Calculated properties

With ωB97M-V/SMD//B3LYP-D4, we obtain for Si-H bond oxidation of Si(OH)<sub>3</sub>-H by H<sub>2</sub>O<sub>2</sub>/HCl in water (extra explicit H2O: 3, etchant: 1 M and preassociated, oxidation: multistep) (remark: this method missed its lab check; the change with temperature is unreliable) a ΔG‡ at 80 °C (maximum rise in G from the reactants or any prior minimum) of 122.3 kJ mol⁻¹ and a log10(k<sub>Eyring</sub>/s⁻¹) per bond at 80 °C with 1 mol/L pre-associated etchant of -5.2.
With GGA-PBEsol, we obtain for the band of the umbrella of CH3 bonded to Al and Mo (one mode per cell) at the reacting site after the step AlMe3 → AlMe2* + Me* on pristine Mo(110) (computational cell 1.1 nm² in area) (remark: not checked against measurements; the product may have lower forms) an out-of-plane IR intensity per cell of 0.0 km/mol.
With r2SCAN on HSE06 geometries, we obtain for a nearest-neighbor Al<sub>Si</sub>–Ge<sub>Si</sub> pair in 4H-silicon carbide (4H polytype, charge 0, spin 1/2, on the hexagonal site of Si and the hexagonal site of Si, about C1 symmetry, nucleus: C with 3 Si at 1.88 Å and 1 Ge at 1.98 Å, 6.3 Å from the atom with the most spin) (remark: probably depends on the cell's size; in a test radical the isotropic part was over 25% off the all-electron value) a ¹³C isotropic hyperfine parameter a<sub>iso</sub> of 10.2 MHz and a dipolar ¹³C hyperfine coupling constant T (A∥ = a<sub>iso</sub> + 2T) of 7.25 MHz.
With r2SCAN on HSE06 geometries, we obtain for Ga on Al's site next to Si on Al's site in theta-Al2O3 (C2/m) (charge 0, spin 1/2, on the Al site with 4 O at a mean 1.77 Å and the Al site with 4 O at a mean 1.77 Å, about C1 symmetry, nucleus: Al with 6 O at 1.80 to 2.02 Å, 3.28 Å from the atom with the most spin) (remark: this charge is never the stable one; the isotropic part lacks core polarization) a ²⁷Al isotropic hyperfine coupling constant of 72.9 MHz and a ²⁷Al anisotropic hyperfine constant b (A∥ = a + 2b) of 3.55 MHz.
With r2SCAN+rVV10, we obtain for the reaction As-Se + HCl → As-Cl + H-Se of one molecule with one As-Se bond in As<sub>2</sub>Se<sub>3</sub> (amorphous) (at one 2.4 Å bond picked as typical, with the attacked As bonded to 3 Se, and the leaving Se to 1 Se and 1 As at an angle of 97° to the bond, before the molecule comes) (remark: a learned potential made the glass) a Bader charge on the attacked As atom of 0.50 e and an AIM charge on the departing selenium atom of -0.19 e.
Calculations on the ligand substitution [Ni(C<sub>2</sub>H<sub>8</sub>N<sub>2</sub>)<sub>2</sub>(H<sub>2</sub>O)<sub>2</sub>]²⁺ + C<sub>2</sub>H<sub>8</sub>N<sub>2</sub> ⇄ [Ni(C<sub>2</sub>H<sub>8</sub>N<sub>2</sub>)<sub>3</sub>]²⁺ + 2 H<sub>2</sub>O in aqueous medium (ligand, in any protonation state: ethylenediamine) with r2SCAN-D4/SMD//B3LYP-D4 with 12 explicit outer waters (remark: the same calculation in ωB97M-V/SMD missed its lab check; the method's mean absolute error on like measurements is 2.9 log units; a structure keeps a stray imaginary mode) yield a log K for binding at 25 °C of 2.3.
Calculations on an In atom (neighbours O at 2.13, 2.14, 2.14 and 2.15 Å; H at 1.85 Å; nearest metal In at 3.28 Å; 1.85 Å from the defect) at interstitial H (charge -1; as H on metal; nearest metals In at 1.8 Å, In at 2.1 Å, Zn at 3.0 Å, In at 3.1 Å and In at 3.4 Å) in a-In–Ga–Zn–O with cation ratio In:Ga:Zn = 4:1:1 with r²SCAN (remark: not checked against measurements; a learned potential made the glass; usually not the lowest form at this charge; without the cell's charged background, about 0.2 eV higher per unit of positive charge; with the core hole its sign may differ) yield an In 1s binding energy shift without final-state effects, relative to the In average in the defect-free film of 0.10 eV and an initial-state In 1s core-level binding energy shift relative to the same atom in the defect-free structure of -0.24 eV.
With GGA-PBEsol, we obtain for Ce-doped m-HfO<sub>2</sub> (P21/c), 12.5 cat% Ce (in-plane lattice fixed to the polar phase's (111) plane at +2% biaxial strain, most stable orientation of this phase, one Hf<sub>28</sub>Ce<sub>4</sub>O<sub>64</sub> special quasirandom structure) (remark: not checked against measurements) an energy relative to the polar orthorhombic Pca2_1 film of -0.2 meV per formula unit.
With r²SCAN, we obtain for a nearest-neighbor B<sub>Al</sub>–Be<sub>Al</sub> pair in wurtzite aluminum nitride (net charge -1 e) an atoms-in-molecules (AIM) charge of one nitrogen atom 1.0 Å from the defect's center of -2.32 e, an average partial charge from Bader analysis of 2 nitrogen atoms 2.3 Å away from the defect center of -2.33 e, an average partial charge from Bader analysis of 2 nitrogen atoms 2.4 Å away from the defect center of -2.40 e, an atoms-in-molecules (AIM) charge of one aluminum atom 2.5 Å from the defect's center of 2.39 e, an average partial charge from Bader analysis of 3 aluminum atoms 2.6 Å away from the defect center of 2.39 e and an atoms-in-molecules (AIM) charge of one nitrogen atom 3.1 Å from the defect's center of -2.31 e.
Calculations on an isolated Pt atom adsorbed on the basal plane of single-layer 1T-PtS<sub>2</sub> with HSE06+D3(BJ)//r2SCAN+rVV10 (remark: the same calculation in r2SCAN+rVV10 missed its lab check on metal adatoms) yield a ΔE<sub>ads</sub> from the free atom (negative = exothermic) of -2.955 eV.
With DD-RSH-CAM, we obtain for the point defect Re<sub>Cd</sub> in Mg<sub>3</sub>CdTe<sub>4</sub> (P-43m) (atomically ordered alloy) a zero-phonon line for electron capture in charge state +1 of 2.40 eV, a lattice reorganization energy λ (e⁻ capture, initial q = +1) of 0.46 eV, an avg. phonon energy (e⁻ capture at q = +1) of 21 meV, a Huang–Rhys factor S (lower bound, electron capture, q = +1) of 22.2, a classical energy barrier to non-radiative electron capture by the defect in charge state +1 of 2.03 eV and a luminescence band maximum for radiative capture of an electron by the defect with charge +1 of 1.94 eV.
With PBEsol + non-self-consistent spin-orbit coupling on rescaled r2SCAN geometries, we obtain for a free-standing 2.12 nm thick (001) film of Os2Al3 (I4/mmm) (15 atomic layers, both faces Al-terminated and cut 1.26 Å above the next Os layer, 300 K, current along [010]) (remark: not checked against measurements) a ballistic conductance per width G/W at -0.2 eV relative to the Fermi level of 21.5 G₀/nm, a ballistic conductance per width G/W at -0.1 eV relative to the Fermi level of 17.5 G₀/nm, a ballistic conductance per width G/W at +0.1 eV relative to the Fermi level of 12.9 G₀/nm and a ballistic conductance per width G/W at +0.2 eV relative to the Fermi level of 11.2 G₀/nm.